Computed values

| crystal | space group | case | functional | remark | result | experimental value |
|---|---|---|---|---|---|---|
| O12ReW3 | Im-3m | - | PET-OMat-S (machine-learned potential) | without LO-TO splitting | highest zone-center phonon 941 cm⁻¹ | - |
| BaLaPSe | R3m | - | HSE | - | formation energy -1.95 eV per atom | - |
| CrRuSb2 | Pmc21 | +−+− spin arrangement | r²SCAN | - | density of states within about 0.4 eV of the Fermi level 0.559 states/eV per atom; largest spin moment on one atom 3.378 μB | - |
| Be2CdMgTe4 | P3m1 | - | HSE | doubtful | electron effective mass 0.22 electron masses | - |
| AsCuGe2HgP3 | P1 | - | HSE | - | calculated band gap 0.00 eV | - |
| O6SW | Cmmm | - | r²SCAN | - | volume 11.9 Å³ per atom | - |
| 15R-CSi | - | uniaxial strain ε = +1.6% along [1-100] | r²SCAN | - | electron effective mass 0.35 electron masses | unstrained CSi (15R, R3m): electron mass = 1 m_e |
| Co4MoTi5 | P4/mmm | biaxially strained by +2.25% in the (001) plane, cell otherwise fixed | OFR2 | - | density of states within about 0.2 eV of the Fermi level 1.034 states/eV per atom | - |